Computed values

Li3Cr2VO6 in C2/m / r2SCAN+U / formation energy from the elements: -2.4 eV/atom
Ca2ZnBiN in P4/mmm / r²SCAN / formation energy from the elements: -0.8 eV/atom
Ru2TaSn in I4/mmm, tetragonal / r²SCAN / formation energy from the elements: -0.3 eV/atom
Tl4FeF6 in P4/mnc, tetragonal / r2SCAN+U / formation energy from the elements: -2.0 eV/atom
Zr2Mn5AlB2 in P4/mbm, tetragonal / r²SCAN / formation energy from the elements: -0.3 eV/atom
Au8ZnSn2 in C2/m, monoclinic / r²SCAN / formation energy from the elements: -0.1 eV/atom
La8Bi3Te4Se in R-3m, rhombohedral / r2SCAN+rVV10 / formation energy from the elements: -1.7 eV/atom
MnSeF in P3m1, trigonal / r2SCAN+rVV10 / formation energy from the elements: -1.6 eV/atom
LiGaCl3 in Pnma, orthorhombic / r²SCAN / formation energy from the elements: -1.6 eV/atom
K2Mg(CO3)2 in R-3m / r²SCAN / formation energy from the elements: -2.1 eV/atom
CrCo3P4 in Pm, monoclinic / r²SCAN / formation energy from the elements: -0.5 eV/atom
TiCuAl in Imma, orthorhombic / r²SCAN / formation energy from the elements: -0.4 eV/atom
Cr2RhIr in Pmmm, orthorhombic / r²SCAN / formation energy from the elements: -0.2 eV/atom
SnTaSe2 in C2, monoclinic / r²SCAN / formation energy from the elements: -0.6 eV/atom
Y10Sn4C3 in I4/mmm, tetragonal / r²SCAN / formation energy from the elements: -0.8 eV/atom
Cs2RbInP2 in Ibam, orthorhombic / r2SCAN+rVV10 / formation energy from the elements: -0.6 eV/atom
C3H12N12O2 in P-1, triclinic / r2SCAN+rVV10 / formation energy from the elements: 0.0 eV/atom
Ag15In4Sn in P4/mmm, tetragonal / r²SCAN / formation energy from the elements: 0.0 eV/atom
CaPt2Ge3 in C2/m, monoclinic / r²SCAN / formation energy from the elements: -0.6 eV/atom
La3MnGa3 in C2/m, monoclinic / r²SCAN / formation energy from the elements: -0.6 eV/atom
BaMoTeO5F2 in P21/c / r²SCAN / formation energy from the elements: -2.4 eV/atom
ZrOsAs in P-62m, hexagonal / r²SCAN / formation energy from the elements: -0.7 eV/atom
Y4PBr6 in Pbam / r2SCAN+rVV10 / formation energy from the elements: -2.0 eV/atom
Zr4N3S in P6_3/mmc, hexagonal / r²SCAN / formation energy from the elements: -1.9 eV/atom